Calculated properties

monolayer MoS2, after adsorbing 11.5 O per nm², 1.40 nm² cell / r2SCAN+rVV10 (remark: a rebuilt layer, which a real surface needn't reach; from a provisional projection) / mean O-S ICOHP for added O bonded to 1 S: -14.45 eV / mean ICOBI per O–S bond, added O with 1 S neighbors: 1.31